Simulation summary

- B6 Ba7 Hf1 O18 (R-3): r2SCAN meta-GGA static relative permittivity 12.2
- Ba2 O5 Te2 (Pm): r2SCAN meta-GGA maximum e_33 over all directions 0.67 C/m², maximum d_33 over all directions 21.2 pC/N, largest shear piezoelectric modulus d 54.5 pC/N, absolute value of the hydrostatic piezoelectric charge coefficient 5.3 pC/N, maximum g_33 over all directions 167 mV m/N, maximum thickness-mode electromechanical coupling coefficient k_t² 5.7 %
- Mg2CdSeS2 (Cmc21), electrons: r2SCAN + spin-orbit coupling thermoelectric power (TEP) at 600 K with doping of 1e+18 per cubic centimetre -405 μV K⁻¹, thermoelectric power (TEP) at 600 K with doping of 1e+19 per cubic centimetre -215 μV K⁻¹, thermoelectric power (TEP) at 600 K with doping of 1e+20 per cubic centimetre -72 μV K⁻¹
- Ba7Ti2Nb4O21 (barium titanium niobium oxide) (R-3m): r2SCAN meta-GGA rms thermal displacement of O atoms parallel to c at 298 K 0.087 Å, 298 K rms displacement ⟨u_⊥c²⟩^(1/2) of oxygen atoms 0.089 Å
- orthorhombic Sb2Se3 (Pnma): r2SCAN and r2SCAN+rVV10 highest polar LO phonon frequency 233 cm⁻¹
- MgZn3O4 (Pmn21): r2SCAN meta-GGA Δa/a (%) per 1% ΔV/V 0.33, Δb/b (%) per 1% ΔV/V 0.32, percent expansion of the c axis for 1% volume expansion 0.36
- AgCN4H4 (P-1): r2SCAN+rVV10 specific heat at constant volume at 298 K 0.650 kJ/(kg K)
- Mn2Pd3O8 (manganese palladium oxide) (C2/m), at 600 K: r2SCAN+U median heat-carrier speed in the most thermally conductive direction 2.7 km/s, median phonon scattering time for heat-carrying modes in the direction of best heat conduction 9.6 ps
- SrMnN2 (strontium manganese nitride) (P2_1/c), at 300 K: r2SCAN meta-GGA frequency at 50% cumulative lattice thermal conductivity 56 cm⁻¹, frequency at 90% cumulative lattice thermal conductivity 187 cm⁻¹
- F1 O3 P1 Sr1 (P2_1/c): HSE06 hybrid DFT ε_∞ 2.45, refr. index 1.56, birefringence 0.047, sub-bandgap reflectance 0.048, electronic polarisability 6.36 Å³ per formula unit
- CaCuF4 (calcium copper fluoride) (I4/mcm): r2SCAN meta-GGA vibrational Helmholtz energy A_vib at 50 K 50 meV/atom, vibrational Helmholtz energy A_vib at 100 K 48 meV/atom, vibrational Helmholtz energy A_vib at 200 K 36 meV/atom, vibrational Helmholtz energy A_vib at 298 K 16 meV/atom, vibrational Helmholtz energy A_vib at 600 K -86 meV/atom, vibrational Helmholtz energy A_vib at 1000 K -279 meV/atom
- ZnSn2F6 (zinc tin fluoride) (P2_1/c), n-type conduction: r2SCAN + spin-orbit coupling thermoelectric power (TEP) at 600 K with doping of 1e+18 per cubic centimetre -684 μV K⁻¹, thermoelectric power (TEP) at 600 K with doping of 1e+19 per cubic centimetre -486 μV K⁻¹, thermoelectric power (TEP) at 600 K with doping of 1e+20 per cubic centimetre -291 μV K⁻¹, thermoelectric power (TEP) at 600 K with doping of 1e+21 per cubic centimetre -117 μV K⁻¹